Computed values

At the DFT-LDA level, SnPt$_{3}$S$_{8}$ [#12] ((100) biaxial strain, ε$_{∥}$ = +2.4%, ε$_{⊥}$ = 0) shows an orientationally averaged effective hole mass (harmonic average) of 1.427 m₀.
According to EV93, Bi$_{2}$S$_{2}$Te [#71] has an orientationally averaged effective hole mass (harmonic average) of 0.263 m₀.